{"formula": "P impurity occupying Si site 1 in layer 3 of an amorphous Ti0.50(Si,Ge)0.50 contact to Si0.5Ge0.5 (1 Ge and 3 Si neighbors, wide sample 10)", "xc": "r²SCAN (VASP, relaxed)", "segregation energy from the bulk [eV]": -0.716, "shift of the electron barrier [eV]": -0.306, "volume added by the dopant [Å³]": -0.814}
{"formula": "gallium dopant replacing germanium at site 3 of atomic plane 5 (coordinated by 1 Ge and 3 Si) at the interface between Si0.5Ge0.5 and amorphous Ti0.50(Si,Ge)0.50, sample 4", "xc": "HSE06 + SOC", "segregation energy from the bulk [eV]": -0.478, "shift of the electron barrier [eV]": 0.774}
{"formula": "Sb substituting for Si in plane 1 (site 1, 4 Si neighbors) at the a-Ni0.50Si0.50/Si interface, sample 3", "xc": "PET-MAD (a learned potential, unrelaxed)", "segregation energy from the bulk [eV]": -0.538}
{"formula": "sample 10 of silicon contacted by amorphous Ti0.50Si0.50 with the Si atom at site 1 of plane 1 (adjacent to 1 Ti and 4 Si) replaced by B", "xc": "r²SCAN (our DFT code, on VASP's structure)", "segregation energy from the bulk [eV]": -0.564, "shift of the electron barrier [eV]": 0.154}
{"formula": "arsenic replacing silicon at site 8, surrounded by 3 Ti, 1 Ge and 1 Si, in an amorphous Ti0.50(Si,Ge)0.50 film contacting Si0.5Ge0.5 (sample 7)", "xc": "PET-MAD (a learned potential, unrelaxed)", "segregation energy from the bulk [eV]": -0.901}
{"formula": "substitutional Sn on Si site 1 (2 Ge and 2 Si neighbors) in layer 3 of the a-Ti0.50(Si,Ge)0.50/Si0.5Ge0.5 interface (sample 15)", "xc": "r²SCAN (VASP, relaxed)", "segregation energy from the bulk [eV]": 0.0417, "shift of the electron barrier [eV]": -0.0283, "volume added by the dopant [Å³]": 7.51}
{"formula": "P substituting for Si in plane 4 (site 1, 4 Si neighbors) at the a-Co0.50Si0.50/Si interface, sample 2", "xc": "r²SCAN (VASP, relaxed)", "segregation energy from the bulk [eV]": -0.824, "shift of the electron barrier [eV]": -0.828, "volume added by the dopant [Å³]": -1.87}
{"formula": "As substituting for Si in plane 4 (site 4, 4 Si neighbors) at the a-Ti0.50Si0.50/Si interface, sample 14", "xc": "HSE06 + SOC", "segregation energy from the bulk [eV]": -0.426, "shift of the electron barrier [eV]": -0.510}
{"formula": "sample 11 of silicon contacted by amorphous Ti0.50Si0.50 with the Si atom at site 1 of plane 1 (adjacent to 3 Ti and 3 Si) replaced by In", "xc": "HSE06 + SOC", "segregation energy from the bulk [eV]": -1.65, "shift of the electron barrier [eV]": 0.0503}
{"formula": "boron dopant replacing germanium at site 3 of atomic plane 4 (coordinated by 3 Ge and 1 Si) at the interface between Si0.5Ge0.5 and amorphous Ti0.50(Si,Ge)0.50, sample 3", "xc": "r²SCAN (VASP, relaxed)", "segregation energy from the bulk [eV]": -0.189, "shift of the electron barrier [eV]": 0.663, "volume added by the dopant [Å³]": -15.9}
{"formula": "S_Ge at the a-Ti0.62(Si,Ge)0.38/Si0.5Ge0.5 interface (layer 3, site 3, neighbors: 1 Ti + 1 Ge + 2 Si, sample 3)", "xc": "HSE06 (VASP, unrelaxed)", "segregation energy from the bulk [eV]": -1.71, "shift of the electron barrier [eV]": -0.822}
{"formula": "Sn for Si in the film (site 4, with 7 Ti and 3 Si as neighbours) at a contact of amorphous Ti0.50Si0.50 on Si, sample 3", "xc": "r²SCAN (our DFT code, unrelaxed)", "segregation energy from the bulk [eV]": 1.48, "shift of the electron barrier [eV]": -0.00455}
{"formula": "Sb for Si in plane 4 (site 1, with 1 Ge and 3 Si as neighbours) at a contact of amorphous Ti0.50(Si,Ge)0.50 on Si0.5Ge0.5, sample 21", "xc": "HSE06 + SOC", "segregation energy from the bulk [eV]": -0.516, "shift of the electron barrier [eV]": -0.767}
{"formula": "Ga for Si in plane 4 (site 1, with 4 Si as neighbours) at a contact of amorphous Ti0.33Si0.67 on Si, sample 1", "xc": "r²SCAN (VASP, unrelaxed, k points: 4)", "segregation energy from the bulk [eV]": -0.202, "shift of the electron barrier [eV]": 0.543}
{"formula": "Se for Si in the film (site 20, with 6 Ti and 1 Si as neighbours) at a contact of amorphous Ti0.50(Si,Ge)0.50 on Si0.5Ge0.5, wide sample 9", "xc": "PET-MAD (a learned potential, unrelaxed)", "segregation energy from the bulk [eV]": -2.27}
{"formula": "Sn for Si in plane 1 (site 3, with 1 Hf and 4 Si as neighbours) at a contact of amorphous Hf0.50Si0.50 on Si, sample 4", "xc": "PET-MAD (a learned potential, unrelaxed)", "segregation energy from the bulk [eV]": -0.429}